DFT results

SevenNet-l3i5+D3(BJ) (machine-learned potential) predicts that Ca4MgTe4S [Immm, no. 71] (remark: doubtful: the cell and its end members may not have kept one structure) has an energy of mixing from Ca4MgS5 and Ca4MgTe5 in the Immm structure of 28.96 meV/atom.